formula, case, functional, remark, initial-state Ga 1s binding-energy shift (relative to its element's mean in the defect-free film) [eV], initial-state Ga 1s binding-energy shift (relative to the same atom without the defect) [eV]
amorphous In-Ga oxide (In:Ga = 1:5), "Ga atom (bonded to 4 O; 3.07 Å from the defect) at an O vacancy (charge +2; the missing O was bonded to 3 Ga; nearest metals Ga at 2.2 Å, Ga at 2.6 Å, Ga at 2.9 Å, Ga at 3.1 Å and Ga at 3.1 Å)", r2SCAN, "not checked against measurements; a learned potential made the glass; without the cell's charged background, about 0.2 eV higher per unit of positive charge; with the core hole its sign may differ", 0.29, 0.26
amorphous gallium zinc oxide with an atomic Ga:Zn ratio of 5:1, "Ga atom (bonded to 4 O; 3.54 Å from the defect) at interstitial H (charge -1; as H on metal; nearest metals Ga at 1.6 Å, Zn at 2.2 Å, Zn at 2.8 Å, Ga at 2.9 Å and Ga at 3.0 Å)", r2SCAN, "not checked against measurements; a learned potential made the glass; usually not the lowest form at this charge; without the cell's charged background, about 0.2 eV higher per unit of positive charge; with the core hole its sign may differ", 0.10, 0.03
amorphous Ga2O3, "Ga atom (bonded to 5 O; 3.68 Å from the defect) at an O vacancy with one H 2.1 Å away (charge -1; as H on metal; the missing O was bonded to 3 Ga; the metals nearest to the vacant site are Ga at 1.4 Å, Ga at 1.6 Å, Ga at 2.2 Å, Ga at 3.2 Å and Ga at 3.6 Å)", r2SCAN, "not checked against measurements; a learned potential made the glass; metals trap two of the electrons; without the cell's charged background, about 0.2 eV higher per unit of positive charge; with the core hole its sign may differ", -0.46, -0.12
amorphous In-Ga-Zn oxide (In:Ga:Zn = 1:4:1), "Ga atom (bonded to 4 O; 3.90 Å from the defect) at an O vacancy (charge 0; the missing O was bonded to 3 Ga; nearest metals Ga at 1.4 Å, Ga at 1.7 Å, Ga at 2.0 Å, Ga at 3.3 Å and Ga at 3.7 Å)", r2SCAN, not checked against measurements; a learned potential made the glass; includes a lasting rearrangement of the glass; with the core hole its sign may differ, 0.29, 0.60
non-crystalline In–Ga–Zn oxide with [In]:[Ga]:[Zn] = 2:3:1, "Ga atom (bonded to 5 O; 3.90 Å from the defect) at an O vacancy with one H 2.1 Å away (charge -1; as H on metal; the missing O was bonded to 1 In and 2 Ga; the metals nearest to the vacant site are Ga at 1.6 Å, Ga at 1.6 Å, In at 2.3 Å, Ga at 3.5 Å and Ga at 3.8 Å)", r2SCAN, "not checked against measurements; a learned potential made the glass; metals trap two of the electrons, and in HSE06 such forms are almost never as stable as charge +1; without the cell's charged background, about 0.2 eV higher per unit of positive charge; with the core hole its sign may differ", -0.26, 0.14
amorphous indium gallium oxide with an atomic In:Ga ratio of 2:1, "Ga atom (bonded to 4 O; 2.47 Å from the defect) at an O vacancy (charge +2; the missing O was bonded to 3 In and 1 Ga; nearest metals In at 2.4 Å, Ga at 2.5 Å, In at 2.5 Å, In at 2.6 Å and Ga at 3.3 Å)", r2SCAN, "not checked against measurements; a learned potential made the glass; includes a lasting rearrangement of the glass; without the cell's charged background, about 0.2 eV higher per unit of positive charge; with the core hole its sign may differ", -0.03, 0.17